Calculated properties

According to r2SCAN+D4, AgHg2Xe2I5 [P1] has a volume of 45 Å³/atom.
At the PBE0 level, RbSiF₅ [#62] shows a formation energy of -3.3 eV/atom.